Simulation summary

crystal & symmetry & case & theory & remark & density of electronic states g(E) within roughly 0.2 eV on either side of the Fermi level [states/eV per atom] \\
\hline
ZnRhIrSi & F-43m & (1 1 0) surface plane, 4.2-Å-thick slab & PBEsol & doubtful & 0.605 \\
PdCoTiZr & P4mm & (1 1 0) surface plane, 6.3-Å-thick slab & PBEsol & - & 0.936 \\
Cr & Pm-3n & (001) surface, 12.9 Å film & r2SCAN & - & 0.983 \\
InAg$_{5}$Au$_{6}$ & Immm & (0 0 1) surface plane, 6.1-Å-thick slab & HSEsol & - & 0.292 \\
TaZr$_{2}$Ge$_{2}$ & P4/mbm & - & PBEsol & - & 0.432 \\
InPd$_{2}$Zr & - & slab model of the (110) surface, thickness t ≈ 9 Å & v2-sregTM & - & 0.695 \\
Al$_{2}$La$_{8}$Ge & C2/m & (0 0 1) surface plane, 6.7-Å-thick slab & PBEsol & - & 1.354 \\
Sn$_{6}$CuAu$_{3}$Pd$_{2}$ & C2/m & (1 1 0) surface plane, 12.3-Å-thick slab & r2SCAN & - & 0.438 \\